Simulation summary

r2SCANh run on CsRbBr2F12 [R-3m] (remark: doubtful: it includes the strain energy of another functional's geometry) finished: energy of mixing ΔE_mix (reference states: CsBrF6 and RbBrF6, both in space group R-3m) = 1.542 meV/atom